First-principles data

GGA-PBEsol gives vacancies created by randomly removing Co atoms in Co2Si (space group Pnma, no. 62) (12.0 per 100 lattice sites, or 18% of the Co sites, begun with parallel moments) (remark: a cell changed shape, which a film might not allow) a minimum Si–Si nearest-neighbor distance of 2.55 Å, a smallest separation between any silicon atom and its nearest cobalt neighbour of 2.16 Å and a minimum Co–Co nearest-neighbor distance of 2.33 Å.